First-principles data

cubic F₆Fr₂LuTl in Fm-3m; r²SCAN shifted to the HSE06 gap; static refractive index n(0): 1.63; electronic dielectric constant: 2.64; n at 589 nm: 1.64; V_d: 49; direct optical absorption onset E_onset at 1 μm⁻¹: 6.32 eV; calculated offset of the absorption onset above the band gap: 0.36 eV
tetragonal Pt₂SrZr in P4/mmm; r2SCAN; L* (CIELAB colour): 76; a* value: 0.00; CIELAB yellow-blue coordinate b*: 5; C*_ab: 5